Computed values

1. monoclinic Y₂Ag₂SeSTe₂ (space group Cm, #8): optB88-vdW (remark: doubtful: it includes the strain energy of another functional's geometry) energy of mixing from YAgSeTe and YAgSTe in the R-3m structure 9.214 meV/atom